Simulation summary

Calculations on the reaction CH3C(CH3)NCHC* → CH3C(CH2)NCHC* + H* on Si-terminated CoSi2(111) with r²SCAN+rVV10//rev-vdW-DF2 (remark: not checked against measurements) yield a surface reaction energy ΔE, each adsorbate in its own cell of 0.01 eV.
Calculations on N on O's site in amorphous InGaZnO4 of low density (5.53 g/cm³) (mean over sites, Fermi level at the conduction band minimum, against ½N2 and ½O2) with HISS (remark: a learned potential made the glass; not checked against measurements, and a related check on crystals missed) yield a formation energy in charge state +1 of 6.12 eV and a formation energy in charge state -1 of 3.64 eV.